Simulation summary

Within MACE-MPA-0 (machine-learned potential), NbTaY$_2$O$_8$ (No. 5) is found to have a formation enthalpy of -3.35 eV per atom. Within DFT (PBEsol), Sr2AgCrO4 (No. 123) (remark: not the ground state) is found to have a formation enthalpy of -1.85 eV per atom. Within DFT (PBEsol), MoVN$_2$ (No. 166) is found to have a formation enthalpy of -0.74 eV per atom. SnK$_2$Br$_3$I$_3$ (No. 42) was studied in DFT-LDA, where its formation enthalpy equals -1.29 eV per atom. Within DFT (PBEsol), bismuth dioxide (BiO$_2$) (No. 136) (rutile-type starting structure) is found to have a formation enthalpy of -0.97 eV per atom. Cd$_4$As$_2$Se (No. 187) was studied in DFT (r2SCAN), where its formation enthalpy equals -0.25 eV per atom. Within PBE+U, MnDy$_2$SbO$_7$ (No. 74) is found to have a formation enthalpy of -2.96 eV per atom. GeSnO$_2$ (No. 99) was studied in rVV10, where its formation enthalpy equals -1.32 eV per atom.